Computed values

compound & space group & method & remark & highest zone-center phonon frequency [cm⁻¹] \\
\hline
rhombohedral Sr2AsBr & R-3m & WC & without LO-TO splitting & 160 \\